Calculated properties

DFT (r2SCAN) predicts that RhSn2 [Cmce] (+1% biaxial strain in the (010) plane) has an a-axis lattice constant of 12.43 Å, a unit-cell edge length b of 6.280 Å, a lattice parameter c of 6.381 Å, a mass density of 9.076 g cm⁻³, a mean nearest-neighbour distance of 2.769 Å and a minimum first-shell distance around Rh of 2.766 Å. Experimentally, unstrained RhSn2 (CoGe2 type) has a density of 9.39 g/cm³ (low-temperature form). PET-OMat-S (machine-learned potential) gives La3LuPt4Sn2 [Amm2, #38] (remark: without LO-TO splitting) a highest phonon wavenumber at q = 0 (without LO–TO splitting) of 150 cm^-1. DFT (PBEsol) gives LiF2H [R-3m] (+3% biaxial strain in the (11-20) plane) a lattice parameter c of 13.55 Å, a mass density of 2.163 g cm⁻³, a mean nearest-neighbour distance of 1.374 Å, a minimum first-shell distance around F of 1.153 Å, a largest F–ligand distance in the first coordination shell of 1.153 Å and an ε⊥ (normal to the (11-20) plane) of -1.831 %. As measured, unstrained LiF2H (CsCl2I type, R-3m) has a = 3.003, c = 13.186 Å. As measured, unstrained LiF2H (R-3m) has a density of 2.22 g/cm³. DFT (r2SCAN) predicts that strontium nitride (Sr3N2) [C2/m, #12] (-3% uniaxial strain along [100]) has an a-axis lattice constant of 15.46 Å, a unit-cell edge length b of 4.121 Å, a lattice parameter c of 10.18 Å, a mass density of 4.539 g cm⁻³, a mean nearest-neighbour distance of 2.536 Å and a minimum first-shell distance around N of 2.457 Å.